| formula | system | method | remark | result |
|---|---|---|---|---|
| α-cristobalite SiO2(101) with a single-silanol density of 4.9 nm⁻² | gain peak (mostly the O-H stretch of OH bonded to Hf and Si) in the infrared difference spectrum (after less before, reacting groups only, field normal to the surface, 20 cm-1 line width) of the step Hf-O-H* + SiH3(NiPr2) → Hf-O-SiH3* + HNiPr2 (earlier: HfCl4 binds at O-H and loses Cl as HCl, then H2O replaces the grafted group's Cl with OH, releasing HCl (three times)), 1.6 nm² per periodic cell | r²SCAN+rVV10 | not checked against measurements; the product may have lower forms | infrared intensity per cell of a single line as high as the gain peak 1.2 km/mol |
| chromium–krypton neutral-atom pair in isolation | lowest state found, referenced to the free atoms | scalar-relativistic MP2 | not checked against measurements; less sure, as one determinant describes the pair poorly | interaction potential at an internuclear distance of 1.5 Å 17.08 eV; interaction potential at an internuclear distance of 1.6 Å 11.83 eV |